DFT results

Calculations on monoclinic KCNSe [P2₁/c] with PET-MAD-S 1.6 (machine-learned potential) yield an E_form of -0.46 eV atom⁻¹.
With hybrid DFT (HSE06), we obtain for tetragonal IrRu₈ intermetallic [I4/mmm] (remark: doubtful: it includes the strain energy of another functional's geometry) an E_form of 0.11 eV atom⁻¹.
Calculations on orthorhombic La₂GaAl₄Si (lanthanum gallium aluminum silicide) [Amm2] with hybrid DFT (HSE06) yield an E_form of -0.56 eV atom⁻¹.
Calculations on monoclinic ScHf₅C₆ (scandium hafnium carbide) [C2/m] with PET-OMat-S (machine-learned potential) yield an E_form of -0.90 eV atom⁻¹.
Calculations on orthorhombic Rh₂Sn intermetallic [Pnma] with MACE-MPA-0 (machine-learned potential) yield an E_form of -0.39 eV atom⁻¹.
With hybrid DFT (HSE06), we obtain for rhombohedral Ti₇Sn₄ intermetallic [R3̄m] (remark: doubtful: it includes the strain energy of another functional's geometry) an E_form of -0.34 eV atom⁻¹.
With vdW-DF-cx, we obtain for FeB-type TiSi [Pnma] (remark: doubtful: it includes the strain energy of another functional's geometry) an E_form of -0.82 eV atom⁻¹. When it is measured, the formation enthalpy is -39.2 kcal/mol (298 K).
Calculations on La2IrAg [R-3m] with r²SCAN+SOC yield an E_form of -0.53 eV atom⁻¹.
With hybrid DFT (HSE06), we obtain for orthorhombic ZrV₂N₄ (zirconium vanadium nitride) [Cmcm] an E_form of -1.15 eV atom⁻¹.
With hybrid DFT (HSE06), we obtain for orthorhombic NbW intermetallic [Amm2] (remark: doubtful: it includes the strain energy of another functional's geometry) an E_form of -0.04 eV atom⁻¹.
With DFT (r2SCAN), we obtain for tetragonal TiPd₂Zn₃ intermetallic [P4mm] an E_form of -0.43 eV atom⁻¹.
Calculations on Co5IrCu2Al6 [Pm] with MACE-MPA-0 (machine-learned potential) yield an E_form of -0.10 eV atom⁻¹.
With hybrid DFT (HSE06), we obtain for tetragonal Ba₃Ni₂O₆ (barium nickel oxide) [I4/mmm] (remark: doubtful: it includes the strain energy of another functional's geometry) an E_form of -1.90 eV atom⁻¹.
Calculations on tetragonal VGeSb [P4/nmm] with DFT (r2SCAN) (remark: doubtful: it includes the strain energy of another functional's geometry) yield an E_form of -0.18 eV atom⁻¹.
With DFT (PBEsol), we obtain for SnSi5C2 [Pmm2] an E_form of 0.42 eV atom⁻¹.
Calculations on ZrTiAs2 [R3m] with DFT (r2SCAN) yield an E_form of -1.12 eV atom⁻¹.
With r²SCAN+D3(BJ)+SOC, we obtain for a two-dimensional crystal of trigonal HgB₂C₈N₈ [P3̄m1] (1 layer) an E_form of 0.39 eV atom⁻¹.
With DFT (LDA), we obtain for Cs2GeBrCl4I [I4mm] (remark: doubtful: it includes the strain energy of another functional's geometry) an E_form of -1.50 eV atom⁻¹.
With SevenNet-l3i5 (machine-learned potential), we obtain for monoclinic Cs₃AgAuI (cesium silver gold iodide) [C2/c] an E_form of -0.62 eV atom⁻¹.
With DFT (r2SCAN), we obtain for orthorhombic RuCo₄AlSi₄ (ruthenium cobalt aluminum silicide) [Amm2] (remark: doubtful: it includes the strain energy of another functional's geometry) an E_form of -0.47 eV atom⁻¹.
With MS-B86bl, we obtain for Ba4Zn3F14 [P-62m] (remark: doubtful: it includes the strain energy of another functional's geometry) an E_form of -3.05 eV atom⁻¹.
Calculations on tetragonal MgTiZn intermetallic [P4/nmm] with DFT (LDA) (remark: doubtful: it includes the strain energy of another functional's geometry) yield an E_form of -0.09 eV atom⁻¹.
Calculations on monoclinic AlGaS₃ (aluminum gallium sulfide) [Cc] with vdW-DF2 yield an E_form of -1.04 eV atom⁻¹.
With rVV10, we obtain for monoclinic ordered Sn₀.₅Ge₀.₅In₂Te₄ [C2/m] an E_form of -0.22 eV atom⁻¹.
Calculations on orthorhombic BaCu₂Si (barium copper silicide) [Pmmn] with hybrid DFT (HSE06) (remark: doubtful: it includes the strain energy of another functional's geometry) yield an E_form of -0.27 eV atom⁻¹.
With AM05, we obtain for tetragonal Sc₂Cu₂In intermetallic [P4/mbm] (remark: doubtful: it includes the strain energy of another functional's geometry) an E_form of -0.38 eV atom⁻¹.
With RPA@r²SCAN, we obtain for tetragonal NiPtS₂ (nickel platinum sulfide) [I4₁22] an E_form of -0.46 eV atom⁻¹.
Calculations on monoclinic ordered Ti₅Al₀.₅Ga₀.₅ [C2/m] with rSCAN (remark: doubtful: it includes the strain energy of another functional's geometry) yield an E_form of -0.19 eV atom⁻¹.
With PET-OMAD-S+D3(BJ) (machine-learned potential), we obtain for a two-dimensional crystal of monoclinic TiSn₄S₅Se₅ [Cm] (1 layer) an E_form of -0.47 eV atom⁻¹.
Calculations on Sn3CdS4 [Pm-3m] with PET-MAD-S 1.6 (machine-learned potential) yield an E_form of -0.48 eV atom⁻¹.
Calculations on β-MoGe₂ with r²SCAN+SOC yield an E_form of -0.10 eV atom⁻¹.
Calculations on trigonal SrZnBiH (strontium zinc bismuth hydride) [P3m1] with hybrid DFT (HSE06) yield an E_form of -0.59 eV atom⁻¹.